Within r²SCAN, FrKNaBi in P-3m1 (on the lattice of FrKNaSb) is found to have a shear modulus (Hill average) of 7.97 GPa, a Young's modulus (Hill average) of 19.88 GPa, an elastic constant C11 of 29.51 GPa, an elastic constant C12 of 9.60 GPa and an elastic constant C13 of 8.43 GPa.

antiperovskite Yb3AlC in Pm-3m was studied in SevenNet-0 (machine-learned potential), where its shear modulus (Hill average) equals 19.36 GPa, its Young's modulus (Hill average) equals 48.87 GPa, its elastic constant C11 equals 70.68 GPa, its elastic constant C12 equals 16.07 GPa, its elastic constant C44 equals 15.33 GPa and its Poisson's ratio (Hill average) equals 0.262.

Within MACE-MPA-0 (machine-learned potential), Hf2Zr2TiS10 in R3m is found to have a shear modulus (Hill average) of 55.47 GPa, a Young's modulus (Hill average) of 138.1 GPa, an elastic constant C11 of 262.8 GPa, an elastic constant C12 of 54.25 GPa, an elastic constant C13 of 16.27 GPa and an elastic constant C33 of 151.7 GPa.

Within PET-MAD-S 1.6 (machine-learned potential), AlGa2ZnBa in I-4m2, no. 119 is found to have a shear modulus (Hill average) of 37.60 GPa, a Young's modulus (Hill average) of 90.51 GPa, an elastic constant C11 of 101.3 GPa, an elastic constant C12 of 19.24 GPa, an elastic constant C13 of 34.35 GPa and an elastic constant C33 of 79.81 GPa.